Simulation summary

DFT-r2SCAN predicts that Al substituting for Zn (site 2 of 2) in MgZnO2 in C222 (site fraction 1/12) has a length of lattice vector a of 4.531 Å, a lattice constant b of 13.74 Å, a c of 4.556 Å, a ⟨d⟩ from the doped site to its 4 NNs of 1.794 Å and a volume change per atom of 0.105 %.

DFT-PBEsol gives NaSnF2Br in P2_1/m (remark: doubtful) a m_h* (harmonic average over directions) of 1.225 m0.

TM gives Mg3PtPd2Ga3 in P-62m (remark: doubtful) an electronic DOS in a window of about ±0.2 eV centered on the Fermi energy of 0.293 states/eV per atom.

DFT-r2SCAN gives CaLaNi4In2 in Pmm2 an electronic DOS in a window of about ±0.4 eV centered on the Fermi energy of 0.709 states/eV per atom.